Calculated properties

silver bifluoride [R-3m] was studied in DFT-r2SCAN, where its G_Hill equals 1.95 GPa, its Young's modulus (Voigt–Reuss–Hill average) equals 5.78 GPa, its C11 equals 45.02 GPa, its C12 equals 42.35 GPa and its C13 equals 49.96 GPa. Within PET-OMat-S (machine-learned potential), Ga2InSb3 [P63mc] is found to have a G_Hill of 22.60 GPa, a Young's modulus (Voigt–Reuss–Hill average) of 57.08 GPa, a C11 of 71.56 GPa, a C12 of 28.97 GPa, a C13 of 18.13 GPa and a C33 of 87.85 GPa. Within PET-OMat-S (machine-learned potential), Hf2AgIn [P4mm] is found to have a G_Hill of 35.22 GPa, a Young's modulus (Voigt–Reuss–Hill average) of 93.02 GPa, a C11 of 140.7 GPa, a C12 of 39.70 GPa, a C13 of 78.02 GPa and a C33 of 105.5 GPa. Al3S4 [Fd-3m] was studied in PET-MAD-S 1.6 (machine-learned potential), where its G_Hill equals 35.26 GPa, its Young's modulus (Voigt–Reuss–Hill average) equals 92.62 GPa, its C11 equals 114.7 GPa, its C12 equals 66.66 GPa, its C44 equals 45.60 GPa and its Poisson's ratio (Voigt–Reuss–Hill average) equals 0.313. magnesium molybdate [Cmcm] was studied in SevenNet-0 (machine-learned potential), where its G_Hill equals 33.06 GPa, its Young's modulus (Voigt–Reuss–Hill average) equals 81.76 GPa, its Poisson's ratio (Voigt–Reuss–Hill average) equals 0.236, its isotropic aggregate V_P equals 5.103 km s⁻¹, its transverse wave speed c_T in a polycrystalline solid equals 2.998 km s⁻¹ and its elastic-constant Debye temperature T_D equals 411.8 K. InScN2 [R-3m] was studied in SevenNet-0 (machine-learned potential), where its G_Hill equals 72.95 GPa, its Young's modulus (Voigt–Reuss–Hill average) equals 191.2 GPa, its C11 equals 283.2 GPa, its C12 equals 119.9 GPa, its C13 equals 103.6 GPa and its C33 equals 295.2 GPa. Within PET-MAD-S 1.6 (machine-learned potential), W3GeSi5 [Imm2] is found to have a G_Hill of 167.4 GPa and a Young's modulus (Voigt–Reuss–Hill average) of 391.5 GPa. Sc2InAlN4 [P2/m] was studied in SevenNet-l3i5 (machine-learned potential), where its G_Hill equals 83.06 GPa, its Young's modulus (Voigt–Reuss–Hill average) equals 216.8 GPa, its Poisson's ratio (Voigt–Reuss–Hill average) equals 0.305, its isotropic aggregate V_P equals 7.468 km s⁻¹, its transverse wave speed c_T in a polycrystalline solid equals 3.958 km s⁻¹ and its elastic-constant Debye temperature T_D equals 587.5 K. Within MACE-MPA-0 (machine-learned potential), AlScLu2O6 [R3] is found to have a G_Hill of 82.31 GPa, a Young's modulus (Voigt–Reuss–Hill average) of 207.9 GPa, a highest phonon frequency at q = 0 for the cell used in the calculation of 669.5 1/cm, an E_rel (reference: R-3 ordering, 73% unlike pairs) of 24.14 meV atom⁻¹, a Poisson's ratio (Voigt–Reuss–Hill average) of 0.263 and an isotropic aggregate V_P of 5.910 km s⁻¹. In2AlAs3 [P3m1] was studied in MACE-MPA-0 (machine-learned potential), where its G_Hill equals 22.98 GPa, its Young's modulus (Voigt–Reuss–Hill average) equals 60.68 GPa, its C11 equals 94.90 GPa, its C12 equals 40.76 GPa, its C13 equals 32.79 GPa and its C33 equals 104.2 GPa. TiVO4 [Pmmm] was studied in CHGNet 0.3.0 (machine-learned potential), where its G_Hill equals 55.22 GPa, its Young's modulus (Voigt–Reuss–Hill average) equals 150.6 GPa, its Poisson's ratio (Voigt–Reuss–Hill average) equals 0.364, its isotropic aggregate V_P equals 7.762 km s⁻¹, its transverse wave speed c_T in a polycrystalline solid equals 3.590 km s⁻¹ and its elastic-constant Debye temperature T_D equals 549.5 K. Within PET-MAD-S 1.6 (machine-learned potential), GaIn2S3 [Immm] is found to have a G_Hill of 26.79 GPa, a Young's modulus (Voigt–Reuss–Hill average) of 67.52 GPa, a Poisson's ratio (Voigt–Reuss–Hill average) of 0.260, an isotropic aggregate V_P of 4.000 km s⁻¹, a transverse wave speed c_T in a polycrystalline solid of 2.277 km s⁻¹ and an elastic-constant Debye temperature T_D of 272.3 K.